Computed values

In4AlP4Sb (Imm2), Sb_{P}^{×} (site 4 of 4), 30-atom cell, from the pure elements
functional: r2SCAN
formation enthalpy: 0.76 eV

Mo3VS6Se2 (P3m1), Va_{Mo}^{×} (site 2 of 3), 36-atom cell, from the pure elements
functional: HSE06+D3(BJ)
remark: doubtful: it includes the strain energy of another functional's geometry
formation enthalpy: 6.87 eV

K3TiNb2O9 (P-3m1), V_{Nb}^{×}, 30-atom cell, from the pure elements
functional: r2SCAN
formation enthalpy: 18.04 eV

SnGeSi12 (R3m), V_{Si}^{×} (site 8 of 12), 56-atom cell, from the pure elements
functional: r2SCAN
remark: doubtful
formation enthalpy: 3.33 eV

Cd2HgZnS4 (P-4m2), Zn_{Hg}^{×}, 32-atom cell, from the pure elements
functional: HSE06
remark: doubtful: it includes the strain energy of another functional's geometry
formation enthalpy: -1.42 eV

Pd8AgZn2 (C2/m), H_{i}^{×}, 33-atom cell, from the pure elements
functional: r2SCAN
formation enthalpy: -0.05 eV

GeSi2 (P2/m), V_{Ge}^{×} (site 2 of 2), 48-atom cell, Ge-rich
functional: HSE06
remark: doubtful: it includes the strain energy of another functional's geometry
formation enthalpy: 4.24 eV

Y2InSn2 (P4/mbm), neutral In vacancy, 30-atom cell, from the pure elements
functional: PET-OMat-S (machine-learned potential)
formation enthalpy: 0.26 eV

Ti4Nb3 (P2_1/m), V_{Nb}^{×} (site 1 of 3), 28-atom cell, Nb-rich
functional: r2SCAN
formation enthalpy: 2.07 eV

BaCuAsS4 (I-4), neutral As vacancy, 28-atom cell, from the pure elements
functional: r2SCAN
formation enthalpy: 2.70 eV

LaIn2BiSe4 (P2/m), V_{Se}^{×} (next to 2 Bi, 3 In and 1 La), 32-atom cell, from the pure elements
functional: LDA
remark: doubtful: it includes the strain energy of another functional's geometry
formation enthalpy: 2.18 eV

Zr4GaPN2 (P-6m2), V_{P}^{×}, 32-atom cell, from the pure elements
functional: LDA
remark: doubtful: it includes the strain energy of another functional's geometry
formation enthalpy: 3.56 eV